HSE06 hybrid DFT predicts that Zr6RuSi2 (space group P-62m, no. 189) has a ΔHf of -0.63 eV per atom.

DFT (PBE) predicts that MnCoAsP7 (space group Cc, no. 9) has a ΔHf of -0.29 eV per atom.

TPSS gives Sr2ZrPbO6 (space group Pmna, no. 53) (remark: doubtful: it includes the strain energy of another functional's geometry) a ΔHf of -2.57 eV per atom.

DFT (PBEsol) gives Zr3CN2 (space group P-6m2, no. 187) a ΔHf of -1.53 eV per atom.